DFT results

At the r²SCAN level, In₅GaSbAs₅ in P3m1, trigonal shows an E_f of -0.4 eV per atom. At the GGA-PBE level, half-Heusler TiCoAs shows an E_f of -0.8 eV per atom. According to PET-OMat-S (machine-learned potential), SnGe2Si3N8 in Pm has an E_f of -0.5 eV per atom. Experimentally, Ge3N4 (phase not stated) has a formation enthalpy of -65.3 kJ/mol (298 K). According to MS2, phenacite-type Ge₃N₄ (remark: doubtful: it includes the strain energy of another functional's geometry) has an E_f of -0.1 eV per atom. According to rev-vdW-DF2, CsLi₂Cl₃ in Cmcm, orthorhombic has an E_f of -2.1 eV per atom. According to LDA, LaRh2Ge2 in I4/mmm has an E_f of -0.9 eV per atom. According to optB88-vdW, W4S5Se3 in Pm has an E_f of -0.8 eV per atom. According to RPBE, ordered In₀.₅Ga₀.₅Bi in R3̄m, rhombohedral (remark: doubtful: it includes the strain energy of another functional's geometry) has an E_f of 0.1 eV per atom. At the GGA-PBE level, AgCrSeTe in R3m (remark: doubtful: it includes the strain energy of another functional's geometry) shows an E_f of -0.2 eV per atom. According to PET-OMat-S (machine-learned potential), GaAl4As3Sb2 in R3m has an E_f of -0.3 eV per atom. As measured, AlSb (zincblende, F-43m) has a formation enthalpy of -50.2 kJ/mol (300 K). At the PET-OMAD-S (machine-learned potential) level, AlSb in Cmcm shows an E_f of 0.0 eV per atom. According to r²SCAN, Ca₃SnI₈ in P3m1, trigonal (remark: doubtful: it includes the strain energy of another functional's geometry) has an E_f of -1.7 eV per atom. At the revPBE level, ordered PbS₀.₁₂₅Se₀.₈₇₅ in Pmmm, orthorhombic (remark: doubtful: it includes the strain energy of another functional's geometry) shows an E_f of -0.5 eV per atom. According to GGA-PBEsol, ordered Nb₀.₅Ta₀.₅ in Pm3̄m, cubic has an E_f of 0.0 eV per atom. At the vdW-DF2 level, GeBi₃SbTe₇ in P3m1, trigonal (remark: doubtful: it includes the strain energy of another functional's geometry) shows an E_f of -0.1 eV per atom. According to RPBE, BaAl₂ZrO₆ in R32, rhombohedral (remark: doubtful: it includes the strain energy of another functional's geometry) has an E_f of -2.7 eV per atom. According to GGA-PBE, ordered Sc₀.₅Ga₀.₅N in P3m1, trigonal has an E_f of -1.0 eV per atom. At the MACE-MPA-0 (machine-learned potential) level, Ca₂Si₂AsP₂Br₃ in Cm, monoclinic shows an E_f of -0.7 eV per atom. According to LDA, PbSnO₂Se in P4/mmm, tetragonal has an E_f of -0.8 eV per atom. At the RPBE level, AuCdGe₈ in Cmmm, orthorhombic shows an E_f of 0.2 eV per atom. According to SCAN, Mg₂CdCaTe₄ in Cm, monoclinic (remark: doubtful: it includes the strain energy of another functional's geometry) has an E_f of -1.0 eV per atom. At the PET-MAD-S 1.6 (machine-learned potential) level, GaIn₅N₆ in Amm2, orthorhombic shows an E_f of -0.1 eV per atom. According to GGA-PBE, MoPdGe in P-62m has an E_f of -0.1 eV per atom. According to rev-vdW-DF2, Zr₂Ta₂TiSe₁₀ in P3m1, trigonal has an E_f of -1.1 eV per atom. According to GGA-PBE, FePt₃B₄ in Pm, monoclinic (remark: doubtful: it includes the strain energy of another functional's geometry) has an E_f of 0.0 eV per atom. At the PBE+D3(BJ) level, InSb3Te6 in R3m shows an E_f of -0.2 eV per atom. At the GGA-PBEsol level, Sn₃VS₈ in Pmm2, orthorhombic (remark: doubtful: it includes the strain energy of another functional's geometry) shows an E_f of -0.3 eV per atom. According to PET-OMat-S (machine-learned potential), Al5In3P2N2Sb4 in Cm has an E_f of -0.2 eV per atom. At the GGA-PBE level, Ti8Co7Al15 in Imm2 shows an E_f of -0.6 eV per atom. According to GGA-PBEsol, ordered HfSi₀.₅Ge₀.₅ in Pmma, orthorhombic has an E_f of -0.5 eV per atom. At the LDA level, W3MoO12 in I4mm (remark: doubtful: it includes the strain energy of another functional's geometry) shows an E_f of -2.5 eV per atom. At the GGA-PBEsol level, Zr₄MgGeC₂ in P6̄m2, hexagonal shows an E_f of -0.7 eV per atom.